Cd6SeS3Te2 (C2, no. 5) by HSE06 → unit cell dimension a 6.170 Å, unit cell dimension b 18.35 Å, lattice parameter c 6.169 Å, crystallographic density D_x 5.253 g/cm^3, mean nearest-neighbor separation 2.620 Å, conventional-cell β 90.01 deg
AgAuN4Te2 (P-1, no. 2), uniaxial strain ε = -0.75% along [010] by HSE06+D3 → unit cell dimension a 4.057 Å, unit cell dimension b 6.439 Å, lattice parameter c 8.673 Å, crystallographic density D_x 4.568 g/cm^3, mean nearest-neighbor separation 1.847 Å, minimum first-shell distance around Te 2.563 Å